Calculated properties

Crystal  Space group  Case  Functional  Quadrupole coupling eQVzz/h of ¹⁴N [MHz]  Net spin on the atom (in its Voronoi cell) [electrons]
β-Si₃N₄  P6₃/m  B-on-Si substitution complexed with a Mg-on-Si substitution, charge 0, spin 1/2, about C1 symmetry, nucleus: N with 2 Si at 1.63 to 1.66 Å and 1 Mg at 1.95 Å, 2.63 Å from the atom with the most spin  r²SCAN on HSE06 geometries  1.26  0.055